Simulation summary

Formula & Symmetry & Functional & Magnetic moment [μ_B/atom] \\
\hline
Li$_2$BaSrBr$_6$ & Pm & BEEF-vdW & 0.00 \\